Computed values

AlScIn2N4 [R3m] was studied in PET-OMat-S+D3(BJ) (machine-learned potential), where its minimum optical phonon frequency ω_min at the Γ point (imaginary modes negative) equals 101.6 cm⁻¹, its κ_l,avg (300 K) equals 6.717 W/(m K), its lattice thermal conductivity κ_⊥ (normal to c) at 300 K equals 7.151 W/(m K) and its κ_l,avg (300 K, no isotope scattering) equals 6.721 W/(m K).